Task: estimate the HSE06 on r²SCAN geometries result for an O atom (bonded to 2 In and 2 Zn; 3.02 Å from the defect) at an O vacancy with one H 2.9 Å away (charge -1; as H on metal; the missing O was bonded to 2 Ga and 1 Zn; the metals nearest to the vacant site are In at 2.1 Å, In at 2.1 Å, Zn at 2.2 Å, Zn at 3.3 Å and Ga at 3.4 Å) in In-Ga-Zn oxide (amorphous, 2:1:2 metal atomic ratio) (remark: such values missed their lab check; a learned potential made the glass; it may ionize in a larger cell; metals trap two of the electrons, and in HSE06 such forms are almost never as stable as charge +1; includes a lasting rearrangement of the glass).
Answer: ¹⁷O quadrupole coupling constant (C_Q) -3.22 MHz

Task: estimate the LAK on r²SCAN geometries result for an O atom (bonded to 2 Ga and 1 Zn; 3.12 Å from the defect) at interstitial H (charge -1; as H on metal; nearest metals Zn at 1.7 Å, Ga at 1.7 Å, Zn at 2.6 Å, Ga at 3.2 Å and In at 3.3 Å) in In-Ga-Zn oxide (amorphous, 1:1:2 metal atomic ratio) (remark: such values missed their lab check; a learned potential made the glass; usually not the lowest form at this charge; includes a lasting rearrangement of the glass; the sign means little, as η is near 1).
Answer: ¹⁷O quadrupole coupling constant (C_Q) -2.91 MHz

Task: estimate the HSE06 on r²SCAN geometries result for an O atom (bonded to 1 In and 2 Ga; 3.82 Å from the defect) at an O vacancy (charge +2; the missing O was bonded to 1 In and 2 Ga; nearest metals Ga at 1.8 Å, In at 1.9 Å, Ga at 2.9 Å, Ga at 3.2 Å and In at 3.7 Å) in a-In-Ga-O (cation ratio In:Ga = 1:1) (remark: such values missed their lab check; a learned potential made the glass).
Answer: ¹⁷O quadrupole coupling constant (C_Q) 5.35 MHz

Task: estimate the LAK on r²SCAN geometries result for an O atom (bonded to 1 In and 2 Ga; 3.44 Å from the defect) at an O vacancy holding one H (charge -1; as H on metal; the missing O was bonded to 2 In and 1 Ga; nearest metals In at 1.6 Å, Ga at 1.8 Å, In at 2.5 Å, Ga at 3.1 Å and Ga at 3.3 Å) in a-In-Ga-O (cation ratio In:Ga = 1:2) (remark: such values missed their lab check; a learned potential made the glass; metals trap two of the electrons, and in HSE06 such forms are almost never as stable as charge +1).
Answer: ¹⁷O quadrupole coupling constant (C_Q) 5.02 MHz

Task: estimate the LAK on r²SCAN geometries result for an O atom (bonded to 1 In and 3 Zn at 2.02 to 2.10 Å) in a-In-Zn-O (cation ratio In:Zn = 5:1) (defect-free, melt-quenched sample 3) (remark: such values missed their lab check; a learned potential made the glass).
Answer: ¹⁷O quadrupole coupling constant (C_Q) -2.69 MHz

Q: What does LAK on r²SCAN geometries give for an O atom (bonded to 3 Ga; 2.99 Å from the defect) (the lower in coupling of 2 such) at an O vacancy holding one H (charge +1; as H on metal; the missing O was bonded to 1 In and 2 Ga; nearest metals Ga at 2.0 Å, In at 2.1 Å, Ga at 3.0 Å, Ga at 3.1 Å and Ga at 3.6 Å) in amorphous In-Ga oxide (In:Ga = 1:5) (remark: such values missed their lab check; a learned potential made the glass)?
A: The ¹⁷O quadrupole coupling constant (C_Q) is 4.67 MHz.

Q: What does DFT (r2SCAN) give for an O atom (bonded to 2 In and 2 Zn; 3.48 Å from the defect) at interstitial H (charge -1; as a hydroxyl; nearest metals Zn at 2.3 Å, In at 2.6 Å, Ga at 2.8 Å, In at 2.9 Å and Zn at 3.0 Å) in In-Ga-Zn oxide (amorphous, 5:1:3 metal atomic ratio) (remark: such values missed their lab check; a learned potential made the glass; it may ionize in a larger cell; metals trap two of the electrons, and in HSE06 such forms are almost never as stable as charge +1)?
A: The ¹⁷O quadrupole coupling constant (C_Q) is 4.03 MHz and the EFG tensor asymmetry is 0.33.

Q: What does r²SCAN with semicore states give for an O atom (bonded to 1 In, 1 Ga and 1 Zn at 1.83 to 2.06 Å) in In-Ga-Zn oxide (amorphous, 1:4:1 metal atomic ratio) (defect-free, melt-quenched sample 7) (remark: such values missed their lab check; a learned potential made the glass)?
A: The ¹⁷O quadrupole coupling constant (C_Q) is 4.97 MHz.